Simulation summary

H12Si108 model of a-Si:H with 10% H, reaction Si-H + CH3OH → Si-OCH3 + H2 of one molecule with one Si-H bond, at one 1.49 Å bond picked as typical, with the attacked Si bonded to 1 H and 3 Si, and the leaving H to 1 Si, at the transition state by r2SCAN+rVV10 (remark: a learned potential made the glass) => imaginary wavenumber with the rest of the glass held still 971 cm-1, distance from the attacked Si to the leaving H 1.70 Å, distance from the attacked Si to the molecule's O 1.91 Å, distance from the molecule's O to the transferred H 1.36 Å, distance from the leaving H to the transferred H 0.93 Å